Computed values

When C<sub>12</sub>H<sub>13</sub>N<sub>5</sub>O<sub>5</sub> (No. 4) is calculated with r2SCAN+rVV10, the m<sub>e</sub>* is 2.10 m0.
When Rh<sub>6</sub>MgSiAs<sub>3</sub> (No. 187) is calculated with r2SCAN, the volume is 15 A^3/atom.
We ran HSE06 on MgCoF5 (P21/c) and found that its magnitude of the largest Co magnetic moment within atomic spheres is 3.17 Bohr magnetons and its magnitude of the largest F magnetic moment within atomic spheres is 0.14 Bohr magnetons.
We ran r2SCAN+U shifted to the HSE06 gap on MnCsPO<sub>4</sub> (No. 33) and found that its direct absorption onset at α = 1 μm⁻¹ is 5.61 eV, its theoretical absorption edge offset above E<sub>g</sub> is 0.63 eV, its direct absorption onset at α = 10 μm⁻¹ is 7.25 eV, its direct absorption coefficient at 589 nm is 0.00 per μm and its theoretical maximum power conversion efficiency of a 0.5 μm thick solar cell from direct absorption is 0.0 %.
We ran r2SCAN shifted to the HSE06 gap on Sn<sub>2</sub>NaK<sub>3</sub>O<sub>6</sub> (No. 12) and found that its direct absorption onset at α = 1 μm⁻¹ is 4.61 eV, its theoretical absorption edge offset above E<sub>g</sub> is 0.27 eV, its direct absorption onset at α = 10 μm⁻¹ is 5.09 eV, its direct absorption coefficient at 589 nm is 0.00 per μm and its theoretical maximum power conversion efficiency of a 0.5 μm thick solar cell from direct absorption is 0.0 %.
We ran GW (G0W0@r2SCAN) on Cd4TeSeS2 (#121) and found that its theoretical energy band gap is 1.8 eV.
When Zr<sub>3</sub>Ge (No. 82) is calculated with r2SCAN, the elastic constant C<sub>16</sub> is 2.7 GPa.
When Pd<sub>12</sub>Fe<sub>6</sub>N (No. 166) is calculated with r2SCAN, the g(E<sub>F</sub>) is 0.55 per eV per atom.
When barium indate (No. 123) is calculated with r2SCAN, the hydrostatic pressure coefficient of the energy gap is 9.7 meV/GPa, the theoretical V(dE_g/dV) is -1.01 eV, the theoretical change in the smallest direct energy gap per unit volumetric strain is -3.66 eV and the B is 104 GPa.
When La2Ni3IrSb4 (P-4m2) is calculated with r2SCAN, the iridium 5d occupation number per atom is 8.2, the E<sub>F</sub>-referenced center of mass of the occupied Ir 5d partial DOS is -2.74 eV, the antimony 5s occupation number per atom is 1.6, the E<sub>F</sub>-referenced center of mass of the occupied Sb 5s partial DOS is -10.15 eV, the antimony 5p occupation number per atom is 3.5 and the E<sub>F</sub>-referenced center of mass of the occupied Sb 5p partial DOS is -3.94 eV.
We ran r2SCAN on In<sub>2</sub>MgBaGe (No. 44) and found that its average Bader volume of Ba is 29.1 Å³, its average Bader volume of Mg is 8.8 Å³, its average Bader volume of In is 32.6 Å³ and its average Bader volume of Ge is 34.7 Å³.
We ran r2SCAN+rVV10 on Co<sub>2</sub>Se<sub>2</sub>ICl (No. 25) and found that its magnetic moment per atom is 0.0 μB per atom.
When Ga<sub>2</sub>ZnIr<sub>4</sub>Sc (No. 123) is calculated with r2SCAN, the optical dielectric constant (real part, 633 nm) is 9.7 and the dielectric loss factor ε″ at 633 nm wavelength is 15.
We ran r2SCAN+rVV10 on C<sub>8</sub>H<sub>12</sub>Ag<sub>2</sub>FeN<sub>4</sub>O<sub>2</sub>S<sub>2</sub> (No. 14) and found that its average Bader volume of Ag is 27.7 Å³, its average Bader volume of Fe is 7.8 Å³, its average Bader volume of C is 12.0 Å³, its average Bader volume of O is 14.4 Å³, its average Bader volume of N is 16.7 Å³ and its average Bader volume of H is 5.8 Å³.
When NbW7 (P4/mmm) is calculated with r2SCAN, the average Bader volume of Nb is 13.3 Å³ and the average Bader volume of W is 16.5 Å³.
When lucabindiite (KAs<sub>4</sub>O<sub>6</sub>Cl) is calculated with r2SCAN+rVV10, the elastic constant C<sub>11</sub> is 167 GPa, the elastic constant C<sub>12</sub> is 65.4 GPa, the elastic constant C<sub>13</sub> is 10.2 GPa, the elastic constant C<sub>33</sub> is 45.5 GPa and the elastic constant C<sub>44</sub> is 2.8 GPa.